Calculated properties

formula; symmetry; system; theory; remark; result
free-standing Hf0.5Zr0.5O2 slab (parent phase: monoclinic P21/c, orientation: (-101), cation layers: 8); -; Hf and Zr in alternate planes, in-plane lattice relaxed, with areas as cut, bare; r²SCAN on r²SCAN+rVV10 geometries; not checked against measurements; "specific surface energy (mean of both faces) 1.5 J/m²; E − E(bulk monoclinic P21/c) 404.7 meV per cation; magnitude of the vacuum-level offset between the two faces 0.00 eV"
SiMe3Cl adsorbed on Si(111), with one H on each top Si atom; -; coverage 0.87 per nm², intact; r²SCAN+rVV10; -; "total Bader charge summed over the adsorbate atoms, net of nuclear charge -0.01 e; adsorbate-induced shift of the vacuum level -0.30 eV"
Mo_6 cluster adsorbed on Cu(111); -; lowest form found, unreacted with the surface; r²SCAN+rVV10; "this method missed its lab check; a larger cell may hold a lower, longer shape; rests on an intact structure that is metastable against reacting with the surface"; "E_b = [n E_adatom/slab − E_cluster/slab − (n − 1) E_slab]/n 1.59 eV; detachment energy of one atom to an isolated adatom 2.54 eV; excess energy per atom relative to the bulk metal 1.86 eV; energy released per atom on forming the adsorbed cluster from free gas-phase atoms (positive if exothermic) 4.13 eV; reaction energy for dissociation into adsorbed fragments of 4 and 2 atoms 1.82 eV; reaction energy for dissociation into adsorbed fragments of 3 and 3 atoms 1.88 eV"
baddeleyite-type hafnium dioxide; -; Ru-on-Hf substitution, charge -1, spin 1/2, about C1 symmetry, nucleus: Hf with 7 O at 2.04 to 2.24 Å, 3.15 Å from the atom with the most spin; DD-PBE0 on HSE06 geometries; -; Voronoi atomic spin population ρ 0.001 electrons
Si (Fd-3m) with Bi on 1.85% of the Si sites (9.2×10²⁰ cm⁻³); -; periodic array of neutral dopants, at the undoped r2SCAN lattice, no spin-orbit coupling; LAK on r²SCAN geometries; not checked against measurements; "rigid-band Fermi level above the CBM of the pristine host at the same electron density 0.255 eV; Fermi-level DOS of the undoped crystal in the rigid-band approximation (RBA) at the same electron density n 6.6e+21 per eV per cm³"
elemental iron; Im-3m; edge dislocation with Burgers vector along ⟨100⟩, Burgers vector ⟨100⟩, line along ⟨011⟩, glide plane (011), dipole array with cores 19 Å apart; RPBE; not checked against measurements; "dislocation core energy per unit length (core radius r_c = b) 0.574 eV/Å; dislocation line energy (core + elastic) 1.222 eV/Å; pre-logarithmic factor of the dislocation elastic energy 0.424 eV/Å; ΔV/L of the dislocation 5.9 Å³/Å"
the gas-phase dissociation MoSF3⁺ → MoF3⁺ + S; -; -; ωB97M-V//ωB97X-D3(BJ); not checked against measurements; dissociation energy at 0 K 4.50 eV
an extra Ru atom in amorphous Ti47N33O20; -; relaxed from the largest voids, mean over sites; RPBE on r²SCAN geometries; "not checked against measurements; a learned potential made the glass"; E_sol (ref. bulk Ru) 1.81 eV